vacant O site in amorphous In2O3 (simulation cell of 180 atoms, sample ID 2, Fermi level at the conduction band bottom, energies vs. ½O2) was studied in DD-PBE0 (remark: a learned potential made the glass; not checked against measurements; corrected for the glass's own relaxation), where its lowest formation energy plus long-range migration barrier (charge +2) equals 2.58 eV.

gaseous MoCl4(SMe) (name: tetrachloro(methanethiolato)molybdenum) was studied in ωB97M-V//ωB97X-D3(BJ) (remark: not checked against measurements), where its adiabatic electron affinity equals 3.98 eV.

Va_Si-F_C in 4H-SiC [P6_3mc] (4H polytype, charge -2, spin 1/2, on the hexagonal site of Si and the quasi-cubic site of C, about C1 symmetry, nucleus: C with 3 Si at 1.79 to 1.80 Å, 3.38 Å from the atom with the most spin) was studied in r²SCAN on HSE06 geometries, where its net spin on the atom (in its Voronoi cell) equals 0.057 electrons.

Within PBE0-D3(BJ)//ωB97X-D3(BJ), gaseous GaCl3(AsH3) (name: (arsine)trichlorogallium) (remark: not checked against measurements; DFT may falsely share the charge between the ion's pieces) is found to have an adiabatic ionization energy (the cation is in loosely held pieces) of 9.55 eV.

Within scalar-relativistic ωB97M-V, a neutral B atom interacting with a neutral Cs atom in vacuum (lowest-energy electronic solution found, head-on encounter, energy as E_CM) (remark: not checked against measurements) is found to have a distance of closest approach (at 3000 eV) of 0.260 Å.

Within r²SCAN+rVV10, a loss peak (mostly the Si-H stretch of SiH bonded to three Si) in the infrared difference spectrum (after less before, reacting groups only, field normal to the surface, 20 cm-1 line width) of the step O-H* + HfCl4 → O-HfCl3* + HCl on (OH + H)/Si(100)-(2×1) with one pair on every dimer and all pairs oriented alike along the row (lateral cell size 1.2 nm²) (remark: not checked against measurements; this method's intensities are noisy on Si and Ge, and weak ones by twofold or more; the product may have lower forms) is found to have an infrared intensity lost (per cell, as that of one line of the same height) of 20 km/mol.

Within r²SCAN ΔSCF on r²SCAN+rVV10 geometries, a surface O atom (bonded to 3 Al, and to Al of the adsorbate; 0.2 Å below the adsorbate-free surface's top heavy atom; one of 3 alike) beside intact adsorbed AlMe2(OiPr) on bare alpha-Al2O3 (0001) (adsorbed at a surface density of 0.73 × 10¹⁴ per cm²) (remark: its lab check passed, but had no case like this; at best metastable, as a reacted form is lower) is found to have a core-level O 1s binding energy (from the vacuum level of the adsorbate-free surface, calibrated to one measured line) of 536.21 eV, a core-level O 1s binding-energy shift (relative to the substrate's own line) of 0.87 eV, an initial-state part of the O 1s shift (relative to the substrate's own line) of 0.59 eV and a final-state (screening) part of the O 1s shift (relative to the substrate's own line) of 0.28 eV.

Within TASK, a near-interface O vacancy in Al2O3/4H-SiC(0001) (interface 2 between 4H-SiC (C face, (000-1)) and amorphous Al2O3, 3.1 Å into the Al2O3, 3 Al nearest neighbours) (remark: one site in one model; a lower structure may be missing; the same calculation in HSE06 missed its lab check) is found to have a transition level above valence band of 4H-SiC (+2/+1) of 0.75 eV.

gaseous Mo(NtBu)(NMe2)⁻ (triplet, anion of: (tert-butylimido)(dimethylamido)molybdenum) was studied in B2GP-PLYP-D3(BJ)//ωB97X-D3(BJ) (remark: the singlet is spin-contaminated, so the true gap is probably about twice this; spin-contaminated), where its electronic energy of the singlet relative to the triplet equals 0.23 eV.

A C_N center in β-Si3N4 (2c site, 3-fold coordinated by silicon, average site–Si distance 1.73 Å) was studied in hybrid DFT (HSE06) (remark: the host's gap may be too narrow; not checked against measurements), where its transition level above valence band (+1/0) equals 1.12 eV, its transition level below conduction band (+1/0) equals 4.64 eV, its transition level above valence band (0/-1) equals 2.46 eV and its transition level below conduction band (0/-1) equals 3.31 eV.

The reaction O-AlMeCl* + H2O → O-AlCl(OH)* + CH4 (co-reactant's ligand exchange; following O-H* + AlMe2Cl → O-AlMeCl* + CH4; the grafted Al is bonded to one O and one OH of the surface) on non-crystalline InGaZnO4 with 6.9 surface OH per nm² (1.16 nm² slab cell) was studied in rev-vdW-DF2//r²SCAN+rVV10 (remark: not checked against measurements; one patch of a glass that a learned potential made; other bonds change too), where its reaction energy (from the separated reactants to the separated products) equals -1.31 eV, its reaction energy (from the separated reactants to the adsorbed products, before desorption) equals -1.53 eV and its desorption energy of the gaseous product equals 0.21 eV.

The reaction [C3H9O3Si]* + HfCp(NMe2)3 → NMe2* + [C3H9O3Si]Hf(C5H5)(NMe2)2* (HfCp(NMe2)3 = (cyclopentadienyl)tris(dimethylamido)hafnium) at a full inhibitor layer of trimethoxy(phenyl)silane (bound by SiPh(OMe)3 → SiC9H13O3* + ½ H2; 1.3 per nm²) on bare tungsten(110) (1.48 nm² supercell, gas pressure 10 Pa) was studied in transition-state theory on rev-vdW-DF2//r²SCAN+rVV10 (remark: not checked against measurements; a product has no bond to the surface, and might desorb; other bonds change too; with estimated vibrations), where its log10 of the net rate per site in s⁻¹, ignoring competing reactions (150 °C) equals -24.5, its log10 of the net rate per site in s⁻¹, ignoring competing reactions (250 °C) equals -21.2 and its log10 of the net rate per site in s⁻¹, ignoring competing reactions (350 °C) equals -18.9.

Within ωB97M-V//ωB97X-D3(BJ), the gas-phase dissociative ionization e⁻ + SiCl(OEt) → SiCl + OEt⁺ (rearranged) + 2 e⁻ (remark: not checked against measurements) is found to have a thermochemical threshold energy at 0 K of 11.09 eV.

A Cl atom (bonded to Ga of the surface) of the adsorbed product of the step MoO2Cl2 → MoO2Cl* + Cl* on bare GaAs(110) surface (adsorbed at a surface density of 0.74 × 10¹⁴ per cm²) was studied in HSE06 ΔSCF on r²SCAN+rVV10 geometries (remark: its lab check passed, but had no case like this; the product may have lower forms), where its core-level Cl 2p3/2 binding energy (from the vacuum level of the adsorbate-free surface, calibrated to one measured line) equals 202.91 eV.

Within r²SCAN+rVV10//rev-vdW-DF2, O-precovered Mo(110) (10.7 O per nm²) with adsorbed N2H4 (simulation cell of 1.12 nm² in the surface plane) (remark: the same calculation in rev-vdW-DF2 missed its lab check on clean surfaces; the layer has a lower arrangement that the search missed) is found to have an adsorption energy (negative if bound) of -2.12 eV and a change in adsorption energy from the clean surface (positive if weaker) of -0.24 eV.

Within r²SCAN+rVV10, tetragonal (P42/nmc) ZrO2 with Ga on 3.12% of the cation sites and Ta on 3.12% of the cation sites (stress-free, one quasi-random Zr30GaTaO64 cell) (remark: not checked against measurements) is found to have a calculated band gap (counting any defect levels) of 4.37 eV.

Within TASK on r²SCAN geometries, In2O3 (Ia-3) with W on 3.12% of the In sites (9.5×10²⁰ cm⁻³) (periodic array of neutral dopants, site beside 6 O, at the undoped r2SCAN lattice, site symmetry 2, no spin-orbit coupling) (remark: not checked against measurements; another form is close in energy, and other methods may prefer it) is found to have a dopant scattering potential for electrons (rms matrix element times cell volume, between states 0.62 Å⁻¹ apart and 1.21 eV from the band edge) of 46 eV Å³.

Within HISS, Cd on Hf's site in monoclinic HfO2 [P21/c] (net spin 1 μB at charge +1 and 0 μB at charge 0) (remark: the same atoms are lower as another defect; the host also self-traps holes; such values missed their lab check) is found to have a vertical photoionization energy (hole release from charge +1) of 2.59 eV.

Within RPBE on rescaled r²SCAN geometries, a free-standing 1.29 nm diameter [110] nanowire of NbAs [I41md] (36 atoms per repeat, as Nb18As18) (remark: not checked against measurements; partly reconstructed from the ideal cut) is found to have an excess energy over the bulk crystal (0 K) of 0.404 eV/atom and an excess energy per nominal surface area (0 K) of 1.16 J/m².

wurtzite GaN with Gd on 16.7% of the cation sites ((0001) film at +2% biaxial strain, one quasi-random Ga40Gd8N48 cell) was studied in DFT (r2SCAN) (remark: not checked against measurements), where its static permittivity perpendicular to c (at fixed strain) equals 11.53 and its static permittivity along c (at fixed strain) equals 13.44.

CHCH2OH adsorbed on Ru(0001) was studied in optB88-vdW//rev-vdW-DF2 (remark: the same calculation in rev-vdW-DF2 missed its lab check), where its formation energy (against CH4(g), H2O(g) and H2(g)) equals 1.59 eV.

Within hybrid DFT (HSE06), a Ge_Si center in alpha-quartz SiO2 [P3_221] (remark: this charge state isn't settled) is found to have a distance from the Ge atom to its nearest neighbour, O (charge 0) of 1.72 Å, a displacement of the Ge atom from the lattice site (charge 0) of 0.04 Å, a distance from the Ge atom to its nearest neighbour, O (charge -2) of 1.81 Å and a displacement of the Ge atom from the lattice site (charge -2) of 0.48 Å.

An O atom (bonded to 1 In and 3 Zn; 2.85 Å from the defect) at an O vacancy holding two H (charge 0; as two H on metals; the missing O was bonded to 2 In and 2 Zn; nearest metals Zn at 1.9 Å, In at 2.1 Å, In at 2.2 Å, Zn at 3.0 Å and Zn at 3.3 Å) in amorphous ternary oxide containing indium and zinc in a mole ratio of 1 to 2 was studied in DFT (r2SCAN) (remark: such values missed their lab check; a learned potential made the glass), where its quadrupole coupling C_Q of ¹⁷O equals 2.28 MHz and its field-gradient asymmetry η equals 0.35.

Within r²SCAN+rVV10, the etch step (*Ge)2GeBr2 + HF(g) → (*Ge)GeBr2F + *GeH (HF breaking the Ge-Ge back bond; once the site has reacted with 1 Br2) on (100) germanium with a 2×1 dimer reconstruction and every dimer atom singly Br-terminated (periodic slab with a lateral area of 1.28 nm²) (remark: this method missed its lab check on barriers; a barrierless path may exist; a higher saddle may lie on the way; includes the strain of a crowded layer; other bonds change too; the saddle covers only a later part of the step) is found to have an activation barrier (from the adsorbed state) of 0.86 eV, a transition-state energy (relative to the separated reactants) of 0.57 eV and an overall barrier (largest rise from any state to a later one) of 0.86 eV.

vapor-phase MoF5(NH2) splitting into neutral MoF5 and NH2 fragments was studied in PBE0-D3(BJ)//ωB97X-D3(BJ) (remark: not checked against measurements), where its bond dissociation energy at 0 K equals 2.11 eV.

An In atom (bonded to 6 O; 2.68 Å from the defect) at interstitial H (charge -1; as a hydroxyl; nearest metals Zn at 2.4 Å, Zn at 2.7 Å, In at 2.7 Å, In at 2.7 Å and In at 2.8 Å) in non-crystalline In–Ga–Zn oxide with [In]:[Ga]:[Zn] = 1:3:6 was studied in LAK on r²SCAN geometries (remark: such values missed their lab check, which had only other elements; a learned potential made the glass; metals trap two of the electrons, and in HSE06 such forms are almost never as stable as charge +1; includes a lasting rearrangement of the glass), where its quadrupole coupling C_Q of ¹¹⁵In equals -332 MHz.

CF3 adsorbed on a bare NiSi(010) slab, Pnma convention with the shortest lattice constant along b (molecular adsorption, coverage 0.89 nm⁻²) was studied in r²SCAN+rVV10 (remark: the thin slab distorts; the surface is metastable, as it has a lower form; at best metastable, as a reacted form is lower in r2SCAN+rVV10), where its net Bader charge on the adsorbate equals -0.80 e, its work function change on adsorption equals 0.31 eV and its magnitude of the adsorbate's Hirshfeld spin moment equals 0.00 μB.

the gas-phase reaction Ga(tBu)3 + H2O → Ga(tBu)2(OH) + isobutane was studied in PBE0-D3(BJ) (remark: not checked against measurements; the barrier from the reactants' complex may be much higher), where its activation enthalpy at 298 K (one step, from separated reactants) equals 33.3 kJ/mol and its activation entropy at 298 K and 1 bar (one step, from separated reactants) equals -155 J/(mol K).

MoO2Br2 + SiH2Cl2 → MoO(SiH2ClO)Br2Cl (addition, gas phase) was studied in CCSD(T)//ωB97X-D3(BJ) (remark: not checked against measurements; its basis overbinds saddles with such heavy atoms, so the barrier is probably too low), where its activation enthalpy at 298 K (from separated reactants, singlet path) equals 81.6 kJ/mol.

the gas-phase reaction HfCl4 + SiH3OSiOSiH3 → Hf(SiCl(OSiH3)2)Cl3 (second reactant: a molecular model of a twofold Si, which is a silylene; surface modeled: silica) was studied in ωB97X-D3(BJ), where its Hf-Cl distance (broken bond, in the product) equals 3.80 Å, its Hf-Cl Mayer bond order (broken bond, in the product) equals 0.06, its Hf-Si distance (new bond in the product) equals 2.68 Å, its Hf-Si Mayer bond order (new bond in the product) equals 0.91, its Si-Cl distance (new bond in the product) equals 2.09 Å and its Si-Cl Mayer bond order (new bond in the product) equals 1.07.

An O atom (bonded to 1 In and 3 Zn; 3.78 Å from the defect) at an O vacancy holding two H (charge +2; as one H on metal and a hydroxyl; the missing O was bonded to 1 In and 3 Zn; nearest metals Zn at 1.9 Å, Zn at 2.2 Å, In at 2.3 Å, Zn at 2.8 Å and Zn at 3.1 Å) in amorphous ternary oxide containing indium and zinc in a mole ratio of 1 to 5 was studied in LAK on r²SCAN geometries (remark: such values missed their lab check; a learned potential made the glass), where its quadrupole coupling C_Q of ¹⁷O equals -2.55 MHz.

Within r²SCAN on r²SCAN+rVV10 geometries, the reaction Si-H + NH3 → Si-NH2 + H2 of one molecule with one Si-H bond in hydrogenated amorphous silicon carbonitride (SiCN:H) with 39% H (modelled as Si36N22C28H54) (at one 1.49 Å bond picked for a low product, with the attacked Si bonded to 1 H, 2 N and 1 C, and the leaving H to 1 Si) (remark: the same calculation in r2SCAN+rVV10 missed its lab check on reaction energies; the glass is a bond-switching model) is found to have a reaction energy (from the free gas and the empty glass, with the by-product removed to the gas, negative if favourable) of -0.55 eV.